DFT results

Compound & Symmetry & Case & Functional & Remark & Result \\
\hline
cubic Rh & No. 225 & Ar(i) defect, Ar(g) → Ar at the minimum-energy site, 4 Rh in its coordination shell & RPBE on rescaled r2SCAN geometries & not checked against measurements; the small cell strains the interstitial, raising its energy & dissolution energy neglecting zero-point vibrations 12.30 eV; dissolution energy with r2SCAN zero-point correction 12.37 eV \\
4H-SiC & P63mc & interstitial Fe & DD-RSH-CAM & a lower state may be missing; less sure for a partly filled d or f shell; this method missed its lab check & (2+/+) double donor level above the valence band 1.16 eV; (2+/+) double donor level below the conduction band 2.17 eV; (+/−) transition level above the valence band 3.11 eV; (+/−) transition level below the conduction band 0.23 eV \\
amorphous In-Ga-Zn oxide (In:Ga:Zn = 2:1:2) & - & O atom (bonded to 1 In and 2 Zn; 3.97 Å from the defect) at an O vacancy holding one H (charge +1; as H on metal; the missing O was bonded to 1 In, 1 Ga and 1 Zn; nearest metals Ga at 1.6 Å, Zn at 2.0 Å, In at 2.4 Å, Zn at 3.5 Å and Zn at 3.7 Å) & HSE06 on r2SCAN geometries & such values missed their lab check; a learned potential made the glass & C_Q(¹⁷O) 4.24 MHz \\
cyclo[C(CCH)CHCHCHCH]_ads → cyclo[C(CCH)CCHCHCH]_ads + H_ads at the Al/Co-terminated CoAl(110) surface & - & - & rev-vdW-DF2 & - & breaking C-H bond distance at the TS 1.68 Å; TS imaginary mode frequency with a frozen slab (absolute value) 738 1/cm; total net Bader charge of the adsorbed species in the TS geometry -1.94 e; ZPE correction to the forward barrier -0.14 eV \\
the gas-phase ligand exchange IrCp(CO)2 + AlCl3 → IrCl(CO)2 + AlCpCl2 & - & - & ωB97X-D3(BJ) & - & ΔS_TS (298 K, 1 bar, singlet, step 2 of 2, vs. separated reactants) -189.9 J/(mol K); zero-point vibrational energy (ZPVE) of the transition state relative to the separated reactants for singlet step 2 of 2 0.4 kJ mol⁻¹ \\
Sc_Si defect in the terminating Si plane of the C54 TiSi2(111) surface & - & indexed with a < b < c & r2SCAN+rVV10 on rescaled rev-vdW-DF2 geometries & the same calculation in rev-vdW-DF2 missed its lab check on pure metals; the clean surface is partly reconstructed & formation energy of substitutional Sc on the Si site (referenced to the elemental solids) 0.13 eV; E_segr from a like site at 4.4 Å depth to this site (negative if exothermic) -0.83 eV \\
a free-standing (101) film of 6 cation layers cut from tetragonal (P42/nmc) HfO2 & - & indexed on a 3.6 × 3.6 × 5.2 Å cell, 1×2 cell, bare & one-shot HSE06 on r2SCAN+rVV10 orbitals and geometries & not checked against measurements; it may have no barrier to the lower form; only metastable & surface formation energy (mean of both faces) 1.17 J m-2; energy with respect to the bulk monoclinic (P21/c) phase 427.4 meV per cation \\
monoclinic ZrO2 & - & Os(Zr) defect, spin-polarized, total moment 1 μB at charge state +3 and 2 μB at charge state +2 & HISS & the host also self-traps holes; such barriers missed their lab check, and real ones can be far lower & classical barrier for hole capture at charge state +2 (configuration-coordinate diagram) 0.00 eV; hole capture barrier from Marcus theory (initial charge state +2) 0.01 eV \\
two-atom system of uncharged Y and Rh in free space & - & lowest electronic state found, head-on collision, vs. center-of-mass energy & scalar-relativistic ωB97M-V & not checked against measurements & distance of closest approach r_0 at E = 1 eV 1.671 Å; distance of closest approach r_0 at E = 3 eV 1.622 Å; distance of closest approach r_0 at E = 10 eV 1.507 Å; distance of closest approach r_0 at E = 30 eV 1.343 Å; distance of closest approach r_0 at E = 100 eV 1.118 Å; distance of closest approach r_0 at E = 300 eV 0.905 Å \\
bare tungsten(110) & - & reaction Hf(NMe2)4 → C8H23HfN4* + H* (by C-H scission; Hf(NMe2)4 = tetrakis(dimethylamido)hafnium) at a full inhibitor layer of aniline (bound by aniline → C6H6N* + ½ H2; 2.0 per nm²), less one molecule per cell,, supercell area of 1.48 nm² & optB88-vdW//r2SCAN+rVV10 & not checked against measurements & energy change of reaction from isolated reactants to adsorbed products -3.18 eV \\
fluorine adatom on the clean Cu2O (111) surface & - & θ = 0.81 nm⁻² & r2SCAN+rVV10 & not checked against measurements; the gap nearly closes, so it's sensitive to the cell and method; distant slab atoms move, so it may depend on the cell's size; the surface is metastable, as it has a lower form & ΔE_ads (negative means binding) -4.07 eV; adsorption energy using one-half the total energy of free F2 as the zero -3.20 eV \\
alpha-quartz SiO2 & P3221 & vacancy of O next to a vacancy of Si, net spin 0 μB at charge +2 and 1 μB at charge +1, in a metastable form at charge +2 & DD-r2SCAN & a lower electronic state was found; it has rearranged away from the named sites; one charge is never the lowest (negative U); an unsure charge correction; such values missed their lab check & E(q = +2, R_eq of q = +1) − E(q = +2, R_eq of q = +2) 4.28 eV; E(q = +1, R_eq of q = +2) − E(q = +1, R_eq of q = +1) 4.06 eV \\
RhAl & Pm-3m & Cl trapped at a vacancy of Rh, Cl next to 8 Al and 5 Rh, including the vacancy's formation, Cl taken from Cl2 gas, removed Rh referred to the pure element & PBEsol on rescaled r2SCAN geometries & not checked against measurements & dissolution energy neglecting zero-point vibrations 4.21 eV; dissolution energy with r2SCAN zero-point correction 4.22 eV \\
anatase TiO2 with 2 Ga for Ti and 2 Sb for Ti in 8 formula units & - & lowest arrangement found, stress-free, space group P2 & r2SCAN+rVV10 & not checked against measurements & mean antimony–ligand distance 1.973 Å; Sb effective coordination number 6; mean titanium–ligand distance 1.947 Å; Ti effective coordination number 5.9; mean gallium–ligand distance 1.986 Å; Ga effective coordination number 6 \\
hexagonal Rh3W & No. 194 & r2SCAN-relaxed structure & HSE06 & - & ρλ along the a axis at constant λ 12.9 ×10⁻¹⁶ Ω m²; ρ₀λ product along c (constant mean free path approximation) 8.45 ×10⁻¹⁶ Ω m²; constant-mean-free-path ρλ (harmonic mean over the three principal axes) 11.0 ×10⁻¹⁶ Ω m² \\
orthorhombic HfSi2 & No. 63 & single Hf self-diffusion hop by the vacancy mechanism, 3.66 Å hop along (-1, 0, 0) in fractional coordinates & RPBE & not checked against measurements; another atom leaves its site on the way & saddle-point energy relative to the initial state 5.03 eV \\